{"formula": "hexagonal Ta-Au-Al compound Ta2AuAl3", "sg": "P63/mmc", "xc": "r²SCAN", "absorption cross section per unit volume of a small sphere in water from 400 to 700 nm [μm²/μm³]": 11, "absorption cross section per unit volume of a small sphere in water from 700 to 1350 nm [μm²/μm³]": 4.6}
{"formula": "tetragonal La-Mg-Au-Al compound La2MgAu4Al3", "sg": "P-4m2", "xc": "r²SCAN", "absorption cross section per unit volume of a small sphere in water from 400 to 700 nm [μm²/μm³]": 26, "absorption cross section per unit volume of a small sphere in water from 700 to 1350 nm [μm²/μm³]": 5.5}
{"formula": "orthorhombic hafnium silver nitride Hf2AgN", "sg": "Cmcm", "xc": "r²SCAN", "absorption cross section per unit volume of a small sphere in water from 400 to 700 nm [μm²/μm³]": 18, "absorption cross section per unit volume of a small sphere in water from 700 to 1350 nm [μm²/μm³]": 4.7}
{"formula": "orthorhombic Mg-Ir-Al compound MgIrAl2", "sg": "Cmcm", "xc": "r²SCAN", "absorption cross section per unit volume of a small sphere in water from 400 to 700 nm [μm²/μm³]": 21, "absorption cross section per unit volume of a small sphere in water from 700 to 1350 nm [μm²/μm³]": 4.4}
{"formula": "orthorhombic Sc-Pt-Cu-Ga compound Sc2PtCuGa4", "sg": "Amm2", "xc": "r²SCAN", "absorption cross section per unit volume of a small sphere in water from 400 to 700 nm [μm²/μm³]": 13, "absorption cross section per unit volume of a small sphere in water from 700 to 1350 nm [μm²/μm³]": 4.4}
{"formula": "hexagonal hafnium aluminum carbide Hf2Al3C4", "sg": "P63/mmc", "xc": "r²SCAN", "absorption cross section per unit volume of a small sphere in water from 400 to 700 nm [μm²/μm³]": 12, "absorption cross section per unit volume of a small sphere in water from 700 to 1350 nm [μm²/μm³]": 13}
{"formula": "La3Se2S", "sg": "P-3m1", "xc": "r2SCAN+rVV10", "absorption cross section per unit volume of a small sphere in water from 400 to 700 nm [μm²/μm³]": 39, "absorption cross section per unit volume of a small sphere in water from 700 to 1350 nm [μm²/μm³]": 15}
{"formula": "MgAg2", "sg": "I4/mmm", "xc": "r²SCAN", "absorption cross section per unit volume of a small sphere in water from 400 to 700 nm [μm²/μm³]": 31, "absorption cross section per unit volume of a small sphere in water from 700 to 1350 nm [μm²/μm³]": 1.0}
{"formula": "Ni9AlSb2", "sg": "P4/mmm", "xc": "r²SCAN", "absorption cross section per unit volume of a small sphere in water from 400 to 700 nm [μm²/μm³]": 20, "absorption cross section per unit volume of a small sphere in water from 700 to 1350 nm [μm²/μm³]": 2.9}
{"formula": "rhombohedral tin vanadium sulfide SnVS2", "sg": "R-3m", "xc": "r²SCAN", "absorption cross section per unit volume of a small sphere in water from 400 to 700 nm [μm²/μm³]": 23, "absorption cross section per unit volume of a small sphere in water from 700 to 1350 nm [μm²/μm³]": 6.1}
{"formula": "Zr6CN", "sg": "P-31c", "xc": "r²SCAN", "absorption cross section per unit volume of a small sphere in water from 400 to 700 nm [μm²/μm³]": 17, "absorption cross section per unit volume of a small sphere in water from 700 to 1350 nm [μm²/μm³]": 5.7}
{"formula": "tetragonal Ti-Zn compound Ti3Zn", "sg": "I4/mmm", "xc": "r²SCAN", "absorption cross section per unit volume of a small sphere in water from 400 to 700 nm [μm²/μm³]": 13, "absorption cross section per unit volume of a small sphere in water from 700 to 1350 nm [μm²/μm³]": 4.3}
{"formula": "monoclinic yttrium scandium sulfide YSc5S6", "sg": "C2/m", "xc": "r²SCAN", "absorption cross section per unit volume of a small sphere in water from 400 to 700 nm [μm²/μm³]": 58, "absorption cross section per unit volume of a small sphere in water from 700 to 1350 nm [μm²/μm³]": 3.3}
{"formula": "orthorhombic La-Ni-Ga compound LaNi2Ga2", "sg": "Fddd", "xc": "r²SCAN", "absorption cross section per unit volume of a small sphere in water from 400 to 700 nm [μm²/μm³]": 20, "absorption cross section per unit volume of a small sphere in water from 700 to 1350 nm [μm²/μm³]": 6.8}
{"formula": "1T-RhTe2", "sg": "P-3m1", "xc": "r2SCAN+rVV10", "absorption cross section per unit volume of a small sphere in water from 400 to 700 nm [μm²/μm³]": 15, "absorption cross section per unit volume of a small sphere in water from 700 to 1350 nm [μm²/μm³]": 6.3}
{"formula": "rhombohedral Ba-Au-In compound BaAu9In2", "sg": "R-3m", "xc": "r²SCAN", "absorption cross section per unit volume of a small sphere in water from 400 to 700 nm [μm²/μm³]": 21, "absorption cross section per unit volume of a small sphere in water from 700 to 1350 nm [μm²/μm³]": 4.6}